DFT results

* PdK2As2Se6 in P-3: HSE calculated Eg (direct) 1.20 eV, calculated energy gap including spin-orbit interaction 0.82 eV
* C8H4FN3O3 in P-1: r2SCAN+rVV10 electron effective mass mn* (density of states) 9.4 m₀, Nc at 300 K 7.3e+20 cm⁻³, gap to the next-higher conduction band 0.00 eV, hole effective mass 2.4 m₀, density of states effective mass of holes 2.6 m₀, hole effective density of states (Nv) at 300 K 1e+20 cm⁻³
* CrSbS3 in P21/m: r2SCAN+rVV10 shifted to the HSE06 gap refractive index in the long-wavelength limit 3.39, high-frequency dielectric constant ε∞ 11.5, refractive index n (λ = 589 nm) 3.67, static electronic birefringence 0.524, birefringence at a wavelength of 589 nm 0.131, photon energy at which the direct absorption coefficient reaches 1 μm⁻¹ 1.15 eV
* PtLa2CaO6 in P2_1/c: r²SCAN stiffness matrix element C44 59.6 GPa, stiffness matrix element C55 43.8 GPa, stiffness matrix element C66 90.2 GPa, stiffness matrix element C15 -4.1 GPa, stiffness matrix element C25 4.0 GPa, stiffness matrix element C35 -4.7 GPa